{"compound": "intermetallic Fe4Ir", "space_group": "I4/m, tetragonal", "method": "r2SCAN meta-GGA", "lowest optical phonon at the zone centre (negative if imaginary) [cm⁻¹]": 162.4}
{"compound": "Ca2CuO3", "space_group": "Immm", "system": "-2% uniaxial strain along [100]", "method": "r2SCAN meta-GGA", "lowest optical phonon at the zone centre (negative if imaginary) [cm⁻¹]": 164.1}